- *CH<sub>3</sub>CH<sub>2</sub>C(O)CHCHC → *CH<sub>3</sub>CHC(O)CHCHC + *H over Rh(211): rev-vdW-DF2 (remark: not checked against measurements) reaction energy relative to isolated adsorbed species, without coadsorbate interactions -0.17 eV
- OH-terminated amorphous HfO<sub>2</sub> (6.7 OH nm⁻²), reaction O-H* + Hf(MeCp)2Me(OMe) → O-Hf(MeCp)2(OMe)* + CH4 (Hf(MeCp)2Me(OMe) = methoxo(methyl)bis(methylcyclopentadienyl)hafnium) at a full inhibitor layer of acetic acid (bound by AcOH + OH* → C2H3O2* + H2O; 6.7 per nm²), less one molecule per cell,, 1.19 nm² supercell: rev-vdW-DF2//r²SCAN+rVV10 (remark: not checked against measurements; a surface atom is drawn up, over an unknown barrier; one patch of a glass that a learned potential made) final-state energy with products adsorbed, relative to reactants at infinite separation -1.32 eV, reaction energy including product desorption, relative to the separated reactants -1.14 eV
- amorphous SiO2 with 4.1 OH per nm², reaction O-H* + Hf(MeCp)2Me(OMe) → O-Hf(MeCp)2(OMe)* + CH4 (Hf(MeCp)2Me(OMe) = methoxo(methyl)bis(methylcyclopentadienyl)hafnium), 1.45 nm² cell: HSE06-D3(BJ)//r²SCAN+rVV10 (remark: not checked against measurements; one patch of a glass that a learned potential made; the gaseous product is hardly bound there; the reference surface relaxed to a lower form; the slab has a lower form) final-state energy with products adsorbed, relative to reactants at infinite separation -2.80 eV
- clean Mo(110), reaction MoOCl4 → MoOCl3* + Cl* at a full inhibitor layer of ethanol (bound by EtOH → C2H5O* + ½ H2; 5.9 per nm²), 1.54 nm² supercell: optB88-vdW//r²SCAN+rVV10 (remark: not checked against measurements; a product has no bond to the surface, and might desorb; the inhibitors move aside, over an unknown barrier) final-state energy with products adsorbed, relative to reactants at infinite separation -2.92 eV
- otherwise adsorbate-free Si(001)-(2×1) capped by one monolayer of Ge, reaction SiHCl* → Si* + HCl(g) (elimination from an adsorbed fragment; the group's Cl leaves with one of its own H atoms) bridging the two atoms of one dimer (Ge and Ge), 2.36 nm² surface cell: r²SCAN+rVV10 (remark: not checked against measurements) reaction energy including product desorption 2.35 eV, pre-desorption reaction energy (to adsorbed products) 2.00 eV, desorption energy of the gaseous product 0.35 eV
- amorphous Y2Si2O7, reaction Y-O + H2O → Y-OH + H-O of one molecule with one Y-O bond, at one 2.19 Å bond picked as typical, with the attacked Y bonded to 7 O, and the leaving O to 1 Si and 2 Y at angles of 108° and 141° to the bond: PBE0-D3(BJ) on r²SCAN+rVV10 geometries (remark: the same calculation in r2SCAN+rVV10 missed its lab check on reaction energies; a learned potential made the glass; other bonds change too; the search is unsure in glasses with a metal; the attacked bond doesn't fully break) product-state energy with the free molecule plus empty glass as the zero of energy (negative = more stable) 0.32 eV
- elementary step Ti(CH<sub>3</sub>)(NH<sub>3</sub>)Cl<sub>3</sub>* → Ti(CH<sub>3</sub>)(NH<sub>2</sub>)Cl<sub>3</sub>* + H* at the N/Ti-terminated (100) surface of TiN: optB88-vdW//rev-vdW-DF2 (remark: this method puts whole depositions too far uphill) reaction energy relative to isolated adsorbed species, without coadsorbate interactions 0.44 eV
- otherwise clean Ge(001)-2×1 with one Sn atom as the first atom's dimer partner, reaction H* + H* → H2(g) (recombinative desorption) at neighbouring atoms of two dimers in one row (Ge-H and Ge-H), 2.56 nm² surface cell: r²SCAN+rVV10 (remark: not checked against measurements) reaction energy including product desorption 1.06 eV, pre-desorption reaction energy (to adsorbed products) 0.99 eV, desorption energy of the gaseous product 0.07 eV
- Cu<sub>2</sub>O(100) surface bearing 5.6 bridging OH groups per nm², representing the native oxide of copper, reaction O-[C6H11]* + HfCl4 → O-HfCl3* + [C6H11]Cl at a full inhibitor layer of 3-hexyne (bound by hexyne + H* → C6H11*; 2.8 per nm²), less one molecule per cell,, 1.43 nm² supercell: HSE06-D3(BJ)//r²SCAN+rVV10 (remark: not checked against measurements; a surface atom is drawn up, over an unknown barrier; other bonds change too) reaction energy including product desorption, relative to the separated reactants 1.98 eV
- reaction Co(CH<sub>3</sub>C(O)CHC(CH<sub>2</sub>)O)* → Co* + CH<sub>3</sub>C(O)CHC(CH<sub>2</sub>)O* on Co/Si-terminated CoSi(100): r²SCAN+rVV10//rev-vdW-DF2 (remark: this method puts whole depositions too far uphill; the energy of spin polarization is rev-vdW-DF2's; the slab's lower magnetic state isn't used) reaction energy relative to isolated adsorbed species, without coadsorbate interactions 0.66 eV
- H-Si(111) surface with each top Si atom singly terminated, etch step (*Si)SiHCl2 → *SiH + SiCl2(g) (SiCl2 leaving), 1.15 nm² surface cell: HSE06-D3(BJ)//r²SCAN+rVV10 (remark: r2SCAN+rVV10 missed its lab check on desorption) energy change on reaction to the separated products 2.15 eV, desorption energy of the gas-phase product 0.56 eV
- reaction TiI4* + SiH3* → TiI3* + SiH3I* on Si-terminated TiSi(210) (axes b < c < a): RPBE//rev-vdW-DF2 (remark: this method puts whole depositions too far uphill) reaction energy relative to isolated adsorbed species, without coadsorbate interactions -0.28 eV
- dissociation of adsorbed N<sub>2</sub>O into adsorbed NO and N on Ru(0001) with 1.3 preadsorbed ethylbenzene molecules per nm², 1.59 nm² cell, PhEt: ethylbenzene: RPBE//rev-vdW-DF2 (remark: not checked against measurements) reaction energy relative to isolated adsorbed species, without coadsorbate interactions -1.91 eV
- borophosphosilicate glass with a 3:2:14 molar ratio of boron to phosphorus to silicon (model composition Si<sub>28</sub>B<sub>6</sub>P<sub>4</sub>O<sub>75</sub>), reaction B-O + H2 → B-H + H-O of one molecule with one B-O bond, one representative 1.37 Å B–O bond in a 138° B–O–Si linkage, with 3 O ligands on the attacked B and 1 B and 1 Si on the leaving O: PBE0-D3(BJ) on r²SCAN+rVV10 geometries (remark: the same calculation in r2SCAN+rVV10 missed its lab check on reaction energies; the glass is a bond-switching model) product-state energy with the free molecule plus empty glass as the zero of energy (negative = more stable) 0.89 eV
- reaction Al(Me-amd)(CH3)* → Al(CH3)* + Me-amd* on Ni(111), Me-amd: N,N'-dimethylacetamidinate: rev-vdW-DF2 (remark: this method puts whole depositions too far uphill) reaction energy relative to isolated adsorbed species, without coadsorbate interactions 0.23 eV
- Co adatom formation via Co(CH<sub>3</sub>NC(CH<sub>2</sub>)NCH<sub>3</sub>)* → Co* + CH<sub>3</sub>NC(CH<sub>2</sub>)NCH<sub>3</sub>* on the Si-terminated (111) face of CoSi<sub>2</sub>: r²SCAN+rVV10//rev-vdW-DF2 (remark: this method puts whole depositions too far uphill) reaction energy relative to isolated adsorbed species, without coadsorbate interactions -0.51 eV
- amorphous ZrO2, reaction Zr-O + NH3 → Zr-NH2 + H-O of one molecule with one Zr-O bond, mean over 3 typical bonds: r²SCAN on r²SCAN+rVV10 geometries (remark: the same calculation in r2SCAN+rVV10 missed its lab check on reaction energies; a learned potential made the glass; the search is unsure in glasses with a metal; at some sites the attacked bond doesn't fully break; at some sites it includes a lasting rearrangement of the glass) product-state energy with the free molecule plus empty glass as the zero of energy (negative = more stable) 2.12 eV
- CHNH(a) → CH(a) + NH(a) at the Si-terminated NiSi<sub>2</sub>(111) surface: rev-vdW-DF2 (remark: not checked against measurements) reaction energy relative to isolated adsorbed species, without coadsorbate interactions 0.56 eV
- SiCl<sub>2</sub>F<sub>2</sub>* -> SiClF<sub>2</sub>* + Cl* on RhSi(011) with the MnP structure, Si-terminated, in the b < a < c setting: RPBE//rev-vdW-DF2 (remark: not checked against measurements) reaction energy relative to isolated adsorbed species, without coadsorbate interactions -1.04 eV
- adsorbate-free Ge(100)-p(2×2), buckled dimers, etch step (*Ge)2(*GeBr)GeBr → the surface without it + GeBr2(g) (GeBr2 leaving, with its neighbour's Br; once the site has reacted with 1 Br2), 1.28 nm² surface cell: rev-vdW-DF2//r²SCAN+rVV10 (remark: r2SCAN+rVV10 missed its lab check on desorption; for the first to leave a perfect terrace) ΔE to the separated products 3.08 eV
- *SiH<sub>3</sub>Cl → *SiH<sub>2</sub>Cl + *H on TaSi<sub>2</sub>(10-12) (Si-terminated): optB88-vdW//rev-vdW-DF2 (remark: not checked against measurements) reaction energy relative to isolated adsorbed species, without coadsorbate interactions -0.32 eV
- the reaction MoO(NH)Cl2* → MoONCl2* + H* on Mo/N-terminated β-Mo2N(001): r²SCAN+rVV10//rev-vdW-DF2 (remark: this method puts whole depositions too far uphill) reaction energy relative to isolated adsorbed species, without coadsorbate interactions 0.08 eV
- step in which adsorbed CH<sub>2</sub>CCHC and adsorbed O react to give adsorbed CHCCHC and adsorbed OH on Ir(111): r²SCAN+rVV10//rev-vdW-DF2 (remark: not checked against measurements) reaction energy relative to isolated adsorbed species, without coadsorbate interactions 0.41 eV
- Mo native oxide, modeled as a-MoO<sub>3</sub> with 4.1 OH/nm², reaction O-H* + Hf(OtBu)4 → O-Hf(OtBu)3* + tBuOH (Hf(OtBu)4 = tetrakis(tert-butoxo)hafnium), 1.46 nm² supercell: rev-vdW-DF2//r²SCAN+rVV10 (remark: not checked against measurements; a structure isn't fully relaxed; one patch of a glass that a learned potential made) reaction energy including product desorption, relative to the separated reactants -0.98 eV